First-principles data

## α-BiB₃O₆ (C2, monoclinic)
hybrid DFT (HSE06) results
lattice contribution to the thermal conductivity at 300 K, maximum over all directions (Boltzmann transport, HSE06): 6.53 W/m-K

## alpha-Ga4GeO8 (C2/m)
hybrid DFT (HSE06) results
lattice contribution to the thermal conductivity at 300 K, maximum over all directions (Boltzmann transport, HSE06): 22.15 W/m-K

## Y₂HfO₅ (Cmcm, orthorhombic)
hybrid DFT (HSE06) results
lattice contribution to the thermal conductivity at 300 K, maximum over all directions (Boltzmann transport, HSE06): 12.78 W/m-K

## YScO2(O2) (Cm)
hybrid DFT (HSE06) results
lattice contribution to the thermal conductivity at 300 K, maximum over all directions (Boltzmann transport, HSE06): 12.80 W/m-K

## CaSn(BO3)2 (R-3)
hybrid DFT (HSE06) results
lattice contribution to the thermal conductivity at 300 K, maximum over all directions (Boltzmann transport, HSE06): 12.63 W/m-K

## GaAl₃O₆ (P-1, triclinic)
hybrid DFT (HSE06) results
lattice contribution to the thermal conductivity at 300 K, maximum over all directions (Boltzmann transport, HSE06): 24.16 W/m-K

## Mg₃ZnS₄ (I-42m, tetragonal), temperature: 300
hybrid DFT (HSE06) results
lattice contribution to the thermal conductivity at 300 K, maximum over all directions (Boltzmann transport, HSE06): 16.67 W/m-K
average isotopically pure lattice thermal conductivity at 300 K (BTE, HSE06): 17.05 W/m-K
four-phonon scattering fraction for heat-carrying phonons at 300 K (BTE, HSE06): 8.8 %
κ-weighted median phonon MFP (HSE06, BTE, 300 K): 89.9 nm
κ_lat (a axis, 300 K, HSE06 BTE): 16.67 W/m-K
bb component of the lattice thermal conductivity tensor at 300 K (BTE with HSE06 force constants): 16.67 W/m-K

## AlSiCN (P3m1, trigonal), temperature: 300
hybrid DFT (HSE06) results
lattice contribution to the thermal conductivity at 300 K, maximum over all directions (Boltzmann transport, HSE06): 350.12 W/m-K
average isotopically pure lattice thermal conductivity at 300 K (BTE, HSE06): 321.82 W/m-K
four-phonon scattering fraction for heat-carrying phonons at 300 K (BTE, HSE06): 2.0 %
κ-weighted median phonon MFP (HSE06, BTE, 300 K): 494.3 nm
κ_lat (a axis, 300 K, HSE06 BTE): 350.12 W/m-K
bb component of the lattice thermal conductivity tensor at 300 K (BTE with HSE06 force constants): 350.12 W/m-K

## ScGaO3 (P63cm), temperature: 300
hybrid DFT (HSE06) results
lattice contribution to the thermal conductivity at 300 K, maximum over all directions (Boltzmann transport, HSE06): 12.09 W/m-K
average isotopically pure lattice thermal conductivity at 300 K (BTE, HSE06): 12.08 W/m-K
four-phonon scattering fraction for heat-carrying phonons at 300 K (BTE, HSE06): 3.8 %
κ-weighted median phonon MFP (HSE06, BTE, 300 K): 52.9 nm
κ_lat (a axis, 300 K, HSE06 BTE): 11.75 W/m-K
bb component of the lattice thermal conductivity tensor at 300 K (BTE with HSE06 force constants): 11.75 W/m-K

## ScInO₃ (R-3, rhombohedral)
hybrid DFT (HSE06) results
lattice contribution to the thermal conductivity at 300 K, maximum over all directions (Boltzmann transport, HSE06): 11.07 W/m-K

## BaCuScS₃ (Cmcm, orthorhombic)
hybrid DFT (HSE06) results
lattice contribution to the thermal conductivity at 300 K, maximum over all directions (Boltzmann transport, HSE06): 4.08 W/m-K

## Y₂Te₃ (Fddd, orthorhombic)
hybrid DFT (HSE06) results
lattice contribution to the thermal conductivity at 300 K, maximum over all directions (Boltzmann transport, HSE06): 2.64 W/m-K

## β-Ga₂Se₃
hybrid DFT (HSE06) results
lattice contribution to the thermal conductivity at 300 K, maximum over all directions (Boltzmann transport, HSE06): 6.32 W/m-K
HSE06 gain in phonon thermal conductivity at 300 K on removing isotope scattering: 1.94 %

## AgGa₅S₈ (P-42m, tetragonal)
hybrid DFT (HSE06) results
lattice contribution to the thermal conductivity at 300 K, maximum over all directions (Boltzmann transport, HSE06): 5.38 W/m-K

## kesterite-type Ag₂ZnGeS₄
hybrid DFT (HSE06) results
lattice contribution to the thermal conductivity at 300 K, maximum over all directions (Boltzmann transport, HSE06): 1.15 W/m-K

## MgHg4Te5 (I-4), temperature: 300, grain: 20
hybrid DFT (HSE06) results
lattice contribution to the thermal conductivity at 300 K, maximum over all directions (Boltzmann transport, HSE06): 1.10 W/m-K
average isotopically pure lattice thermal conductivity at 300 K (BTE, HSE06): 1.10 W/m-K
four-phonon scattering fraction for heat-carrying phonons at 300 K (BTE, HSE06): 29.5 %
κ-weighted median phonon MFP (HSE06, BTE, 300 K): 198.1 nm
κ_lat (a axis, 300 K, HSE06 BTE): 1.10 W/m-K
bb component of the lattice thermal conductivity tensor at 300 K (BTE with HSE06 force constants): 1.10 W/m-K

## ZrSeS (P3m1, trigonal), temperature: 300
HSE06+D3 results
lattice contribution to the thermal conductivity at 300 K, maximum over all directions (Boltzmann transport, HSE06): 13.76 W/m-K
average isotopically pure lattice thermal conductivity at 300 K (BTE, HSE06): 10.87 W/m-K
four-phonon scattering fraction for heat-carrying phonons at 300 K (BTE, HSE06): 6.0 %
κ-weighted median phonon MFP (HSE06, BTE, 300 K): 58.4 nm
κ_lat (a axis, 300 K, HSE06 BTE): 13.76 W/m-K
bb component of the lattice thermal conductivity tensor at 300 K (BTE with HSE06 force constants): 13.76 W/m-K

## Mg₂SeS (R-3m, rhombohedral), temperature: 300
hybrid DFT (HSE06) results
lattice contribution to the thermal conductivity at 300 K, maximum over all directions (Boltzmann transport, HSE06): 5.11 W/m-K
average isotopically pure lattice thermal conductivity at 300 K (BTE, HSE06): 5.23 W/m-K
four-phonon scattering fraction for heat-carrying phonons at 300 K (BTE, HSE06): 12.1 %
κ-weighted median phonon MFP (HSE06, BTE, 300 K): 14.1 nm
κ_lat (a axis, 300 K, HSE06 BTE): 5.11 W/m-K
bb component of the lattice thermal conductivity tensor at 300 K (BTE with HSE06 force constants): 5.11 W/m-K

## beta-Ga2O3 (C2/m)
hybrid DFT (HSE06) results
lattice contribution to the thermal conductivity at 300 K, maximum over all directions (Boltzmann transport, HSE06): 20.67 W/m-K

## HgZn₃O₄ (Pmn2₁, orthorhombic), temperature: 300
hybrid DFT (HSE06) results
lattice contribution to the thermal conductivity at 300 K, maximum over all directions (Boltzmann transport, HSE06): 7.17 W/m-K
average isotopically pure lattice thermal conductivity at 300 K (BTE, HSE06): 6.08 W/m-K
four-phonon scattering fraction for heat-carrying phonons at 300 K (BTE, HSE06): 14.7 %
κ-weighted median phonon MFP (HSE06, BTE, 300 K): 49.1 nm
κ_lat (a axis, 300 K, HSE06 BTE): 5.98 W/m-K
bb component of the lattice thermal conductivity tensor at 300 K (BTE with HSE06 force constants): 4.55 W/m-K

## Mo₂O₃ (R-3c, rhombohedral), temperature: 300
hybrid DFT (HSE06) results
remark: without scattering by electrons
lattice contribution to the thermal conductivity at 300 K, maximum over all directions (Boltzmann transport, HSE06): 59.28 W/m-K
average isotopically pure lattice thermal conductivity at 300 K (BTE, HSE06): 54.75 W/m-K
κ_lat (a axis, 300 K, HSE06 BTE): 42.82 W/m-K
bb component of the lattice thermal conductivity tensor at 300 K (BTE with HSE06 force constants): 42.82 W/m-K
HSE06 κ_ph(300 K) along the crystallographic c axis from the Peierls–Boltzmann equation: 59.28 W/m-K

## Mg₃ZnSe₄ (P-43m, cubic), temperature: 300
hybrid DFT (HSE06) results
lattice contribution to the thermal conductivity at 300 K, maximum over all directions (Boltzmann transport, HSE06): 15.97 W/m-K
average isotopically pure lattice thermal conductivity at 300 K (BTE, HSE06): 17.04 W/m-K
four-phonon scattering fraction for heat-carrying phonons at 300 K (BTE, HSE06): 14.5 %
κ-weighted median phonon MFP (HSE06, BTE, 300 K): 127.2 nm
κ_lat (a axis, 300 K, HSE06 BTE): 15.97 W/m-K
bb component of the lattice thermal conductivity tensor at 300 K (BTE with HSE06 force constants): 15.97 W/m-K

## Mg₅SeS₄ (I4/mmm, tetragonal)
hybrid DFT (HSE06) results
lattice contribution to the thermal conductivity at 300 K, maximum over all directions (Boltzmann transport, HSE06): 7.88 W/m-K
HSE06 gain in phonon thermal conductivity at 300 K on removing isotope scattering: 1.99 %

## Ag₂CdSnSe₂S₂ (C2, monoclinic), temperature: 300
hybrid DFT (HSE06) results
lattice contribution to the thermal conductivity at 300 K, maximum over all directions (Boltzmann transport, HSE06): 1.04 W/m-K
average isotopically pure lattice thermal conductivity at 300 K (BTE, HSE06): 0.95 W/m-K
four-phonon scattering fraction for heat-carrying phonons at 300 K (BTE, HSE06): 28.1 %
κ-weighted median phonon MFP (HSE06, BTE, 300 K): 40.3 nm
κ_lat (a axis, 300 K, HSE06 BTE): 0.96 W/m-K
bb component of the lattice thermal conductivity tensor at 300 K (BTE with HSE06 force constants): 0.97 W/m-K

## Ba₂Hf₇O₁₆ (R-3, rhombohedral), temperature: 300
hybrid DFT (HSE06) results
lattice contribution to the thermal conductivity at 300 K, maximum over all directions (Boltzmann transport, HSE06): 5.89 W/m-K
average isotopically pure lattice thermal conductivity at 300 K (BTE, HSE06): 4.63 W/m-K
four-phonon scattering fraction for heat-carrying phonons at 300 K (BTE, HSE06): 7.5 %
κ-weighted median phonon MFP (HSE06, BTE, 300 K): 30.4 nm
κ_lat (a axis, 300 K, HSE06 BTE): 3.99 W/m-K
bb component of the lattice thermal conductivity tensor at 300 K (BTE with HSE06 force constants): 3.99 W/m-K

## TlZnGaO4 (R3m)
hybrid DFT (HSE06) results
lattice contribution to the thermal conductivity at 300 K, maximum over all directions (Boltzmann transport, HSE06): 15.31 W/m-K

## La₄MgMo₂O₁₂ (P-1, triclinic), temperature: 300
hybrid DFT (HSE06) results
remark: without scattering by spins
lattice contribution to the thermal conductivity at 300 K, maximum over all directions (Boltzmann transport, HSE06): 2.05 W/m-K
average isotopically pure lattice thermal conductivity at 300 K (BTE, HSE06): 1.76 W/m-K
κ_lat (a axis, 300 K, HSE06 BTE): 2.01 W/m-K
bb component of the lattice thermal conductivity tensor at 300 K (BTE with HSE06 force constants): 1.94 W/m-K
HSE06 κ_ph(300 K) along the crystallographic c axis from the Peierls–Boltzmann equation: 1.47 W/m-K

## Ga₄SnO₈ (C2/m, monoclinic)
hybrid DFT (HSE06) results
lattice contribution to the thermal conductivity at 300 K, maximum over all directions (Boltzmann transport, HSE06): 19.43 W/m-K

## Sn₃Se₄ (Pbam, orthorhombic), temperature: 300
hybrid DFT (HSE06) results
remark: k-mesh untested
lattice contribution to the thermal conductivity at 300 K, maximum over all directions (Boltzmann transport, HSE06): 2.40 W/m-K
average isotopically pure lattice thermal conductivity at 300 K (BTE, HSE06): 1.56 W/m-K
κ_lat (a axis, 300 K, HSE06 BTE): 0.89 W/m-K
bb component of the lattice thermal conductivity tensor at 300 K (BTE with HSE06 force constants): 1.33 W/m-K
HSE06 κ_ph(300 K) along the crystallographic c axis from the Peierls–Boltzmann equation: 2.40 W/m-K

## Sr₂FeUO₆ (P2₁/c, monoclinic), temperature: 300
hybrid DFT (HSE06) results
remark: without scattering by spins, k-mesh untested
lattice contribution to the thermal conductivity at 300 K, maximum over all directions (Boltzmann transport, HSE06): 3.34 W/m-K
average isotopically pure lattice thermal conductivity at 300 K (BTE, HSE06): 3.15 W/m-K
κ_lat (a axis, 300 K, HSE06 BTE): 3.12 W/m-K
bb component of the lattice thermal conductivity tensor at 300 K (BTE with HSE06 force constants): 3.00 W/m-K
HSE06 κ_ph(300 K) along the crystallographic c axis from the Peierls–Boltzmann equation: 3.19 W/m-K

## BeTe (F-43m, cubic), temperature: 300
hybrid DFT (HSE06) results
lattice contribution to the thermal conductivity at 300 K, maximum over all directions (Boltzmann transport, HSE06): 87.10 W/m-K
average isotopically pure lattice thermal conductivity at 300 K (BTE, HSE06): 189.05 W/m-K
four-phonon scattering fraction for heat-carrying phonons at 300 K (BTE, HSE06): 10.4 %
κ-weighted median phonon MFP (HSE06, BTE, 300 K): 185.9 nm
κ_lat (a axis, 300 K, HSE06 BTE): 87.10 W/m-K
bb component of the lattice thermal conductivity tensor at 300 K (BTE with HSE06 force constants): 87.10 W/m-K

## Cu₂MgIn₂S₅ (Cm, monoclinic)
hybrid DFT (HSE06) results
lattice contribution to the thermal conductivity at 300 K, maximum over all directions (Boltzmann transport, HSE06): 6.09 W/m-K